Simulation summary

According to HSE06, monoclinic (P21/c) HfO2 with Zr on 75% of the cation sites, with the dopants filling adjacent cation planes in turn, normal to the polar phase's a axis (stress-free, Zr24Hf8O64 cell) has a pseudocubic lattice parameter, shortest axis of 5.144 angstrom, an intermediate edge length of the pseudocubic cell of 5.191 angstrom and a largest pseudocubic lattice parameter of 5.318 angstrom. According to PBEsol, P42/nmc tetragonal HfO2 containing 6.25% scandium and 6.25% niobium on the metal sites (0 GPa, Hf28Sc2Nb2O64 quasirandom supercell, single configuration) (remark: not checked against measurements) has a pseudocubic lattice parameter, shortest axis of 5.046 angstrom, an intermediate edge length of the pseudocubic cell of 5.051 angstrom and a largest pseudocubic lattice parameter of 5.176 angstrom. At the HSE06 level, t-phase ZrO2 (P42/nmc) with 6.25% Ga (cation-site basis) and 1.56% compensating O vacancies (O-site basis) (0 GPa, Zr30Ga2O63 quasirandom supercell, single configuration) (remark: not checked against measurements) shows a pseudocubic lattice parameter, shortest axis of 5.064 angstrom, an intermediate edge length of the pseudocubic cell of 5.065 angstrom and a largest pseudocubic lattice parameter of 5.194 angstrom. According to r²SCAN+rVV10, the antipolar Pbca phase of ZrO2 with Mn substituted on 6.25% of the cation sites and 3.12% of the O sites vacant for charge compensation (0 GPa, Zr30Mn2O62 quasirandom supercell, single configuration) (remark: not checked against measurements) has a pseudocubic lattice parameter, shortest axis of 5.024 angstrom, an intermediate edge length of the pseudocubic cell of 5.107 angstrom and a largest pseudocubic lattice parameter of 5.254 angstrom. According to r²SCAN+rVV10, t-phase HfO2 (P42/nmc) with 3.12% Be (cation-site basis) and 1.56% compensating O vacancies (O-site basis) (0% biaxial strain relative to the polar phase's (001) plane, lowest-energy orientation for this phase, one Hf31BeO63 SQS cell) (remark: not checked against measurements; the tetragonal cell is distorted, and is tetragonal only on average) has a pseudocubic lattice parameter, shortest axis of 5.032 angstrom, an intermediate edge length of the pseudocubic cell of 5.047 angstrom and a largest pseudocubic lattice parameter of 5.232 angstrom. At the PBEsol level, the antipolar Pbca phase of Hf0.5Zr0.5O2 with La substituted on 6.25% of the cation sites and 1.56% of the O sites vacant for charge compensation (-2% biaxial strain relative to the polar phase's (001) plane, lowest-energy orientation for this phase, one Hf15Zr15La2O63 SQS cell) (remark: not checked against measurements) shows a pseudocubic lattice parameter, shortest axis of 4.959 angstrom, an intermediate edge length of the pseudocubic cell of 5.166 angstrom and a largest pseudocubic lattice parameter of 5.272 angstrom. At the r²SCAN+rVV10 level, t-phase ZrO2 (P42/nmc) with 3.12% Zn (cation-site basis) and 1.56% compensating O vacancies (O-site basis) (+2% biaxial strain relative to the polar phase's (111) plane, lowest-energy orientation for this phase, one Zr31ZnO63 SQS cell) (remark: not checked against measurements; the tetragonal cell is distorted, and is tetragonal only on average) shows a pseudocubic lattice parameter, shortest axis of 5.107 angstrom, an intermediate edge length of the pseudocubic cell of 5.121 angstrom and a largest pseudocubic lattice parameter of 5.240 angstrom. According to r²SCAN+rVV10, the antipolar Pbca phase of HfO2 with 6.25% Ti substitution on the cation sublattice (0 GPa, Hf30Ti2O64 quasirandom supercell, single configuration) (remark: not checked against measurements) has a pseudocubic lattice parameter, shortest axis of 4.972 angstrom, an intermediate edge length of the pseudocubic cell of 5.033 angstrom and a largest pseudocubic lattice parameter of 5.204 angstrom.